{"formula": "reaction AlCl* → Al* + Cl* on Al/Ni-terminated NiAl(110) precovered with 10.7 O per nm²", "case": "0.94 nm² cell", "xc": "harmonic transition-state theory on r2SCAN+rVV10//rev-vdW-DF2", "remark": "the same calculation in rev-vdW-DF2 missed its lab check on clean surfaces' barriers; the surface itself rearranges; only an estimate, as no saddle converged", "log10 of the forward rate constant in s⁻¹ at 200 °C": -3.8, "log10 of the forward rate constant in s⁻¹ at 300 °C": -1.0, "log10 of the forward rate constant in s⁻¹ at 400 °C": 0.9, "log10 of the reverse reaction rate per site in s⁻¹ at unit coverages and 300 °C": 10.5}
{"formula": "non-polar orthorhombic (Pbcn) Hf0.5Zr0.5O2 with Gd on 3.12% of the cation sites and Ta on 3.12% of the cation sites", "case": "stress-free, one quasi-random Hf15Zr15GdTaO64 cell", "xc": "r2SCAN", "remark": "not checked against measurements", "pseudocubic short-axis length [Å]": 4.958, "pseudocubic lattice parameter bpc, with apc ≤ bpc ≤ cpc [Å]": 5.232, "length of the longest pseudocubic cell edge [Å]": 5.733}
{"formula": "the gas-phase dissociative ionization e⁻ + PH(NHMe)2 → PH(NHMe) + NHMe⁺ (rearranged) + 2 e⁻", "xc": "B2GP-PLYP-D3(BJ)//ωB97X-D3(BJ)", "remark": "not checked against measurements", "thermochemical threshold at 0 K [eV]": 9.03}
{"formula": "amorphous HfO2 on monolayer WSe2", "case": "Hf atom (bonded to 8 O at 1.93 to 2.74 Å; 1.9 Å from the defect's centre; 2.9 Å into the amorphous HfO2 from the interface) at an O dangling bond (backed by two Hf) (charge -1; 1.5 Å into the amorphous HfO2 from the interface) in a stack", "xc": "r2SCAN ΔSCF on HSE06+D3(BJ) geometries", "remark": "atoms' shifts narrowly missed their lab check; one small model of the interface; the frozen core made Hf's shifts 21% too large in test molecules", "Hf 4f chemical shift relative to the same atom in the absence of the defect [eV]": -0.57}
{"formula": "O-adsorbed Rh(100) (θ = 13.9 O/nm², initially adsorbate-free surface)", "case": "removal of one surface atom as RhO2(g), 1.15 nm² cell", "xc": "RPBE//r2SCAN+rVV10", "remark": "not checked against measurements; a rebuilt layer, which a real surface needn't reach; an upper bound; r2SCAN+rVV10's magnetism here may be an artefact", "lowest removal energy found among the sites, with any ligands supplied by the surface [eV]": 2.70}
{"formula": "magnesium oxide (MgO)", "case": "H–vacancy complex (H_i–V_Mg), charge 0, spin 1/2, about C4v symmetry, nucleus: O with 5 Mg at 2.14 to 2.23 Å, with the most spin", "xc": "r2SCAN on HSE06 geometries", "remark": "HSE06, which gave the structure, may spread the hole too far; in a test radical the isotropic part was over 25% off the all-electron value", "¹⁷O isotropic hyperfine coupling constant [MHz]": -75.5, "anisotropic part b of the ¹⁷O hyperfine interaction (A∥ = a_iso + 2b) [MHz]": -90.1}
{"formula": "native copper oxide modeled as Cu2O(100) with 5.6 bridging OH nm⁻²", "case": "reaction O-H* + HfCp2Cl2 → O-Hf(C5H5)Cl2* + CpH (HfCp2Cl2 = dichlorobis(cyclopentadienyl)hafnium), 1.43 nm² cell", "xc": "r2SCAN+rVV10", "remark": "this method missed its lab check on barriers", "ETS − EIS, with the adsorbed state as initial state (IS) [eV]": 1.37, "transition-state energy relative to the separated reactants [eV]": 0.09}
{"formula": "zinc blende Al0.75Sc0.25N doped with 16.7% In on the cation sites", "case": "stress-free, one quasi-random Al28Sc12In8N48 cell", "xc": "HSE06 on r2SCAN+rVV10 geometries", "remark": "this method missed its lab check", "calculated electronic band gap (counting any defect levels) [eV]": 3.85}